First-principles data

Within BEEF-vdW, a neutral Be vacancy (12-fold site) in Be17Ta2 (R-3m) (38-atom cell) is found to have a density of electronic states g(E) within roughly 0.4 eV on either side of the Fermi level of 0.193 states/eV per atom.
Within PBEsol+DMFT, inverse Heusler Fe2CoGe is found to have a maximum PM-phase persistent d-shell moment of 2.489 Bohr magnetons and a maximum equal-time d-shell moment of 2.707 Bohr magnetons.
Within SevenNet-0 (machine-learned potential), Sn_In in MgZr4InC2 (P-6m2) (1 of 4 replaced) is found to have a substitution energy of -0.29 eV.
Neutral V_Te (site 7 of 9) in a sheet of ordered Hf0.8Zr0.2S0.2Te1.8 (30-atom supercell) was studied in GAM (remark: doubtful), where its vacuum work function equals 4.42 eV.
Neutral As_i in Fr3As (P63/mmc) (supercell of 24 atoms, under arsenic-rich conditions) was studied in revTPSS (remark: doubtful: it includes the strain energy of another functional's geometry), where its defect formation enthalpy ΔHf equals 1.08 eV.
Within MACE-MPA-0 (machine-learned potential), BaSr3Au2O (Immm) is found to have an ω_max(Γ) of the simulation cell of 241.6 cm-1.
Within DFT (PBEsol), a (110)-oriented MgRuCoGe surface (F-43m) (18.8-Å-thick slab) is found to have a vacuum work function of 4.30 eV.
Within r2SCAN+SOC, a (001)-oriented Nb2WMo8 surface (C2/m) (13.6-Å-thick slab) is found to have a vacuum work function of 3.64 eV.